{"formula": "Sn6Ge5Si", "sg": "P3m1", "xc": "PBEsol", "E_f [eV atom⁻¹]": 0.1}